Computed values

When Au substituting for Zn (next to 9 Ni and 3 Zn) in Ni3Zn4 [P63/m] (1 in 16) is calculated with WC, the density of states N(E) averaged over approximately E_F ± 0.4 eV is 0.618 states/eV per atom.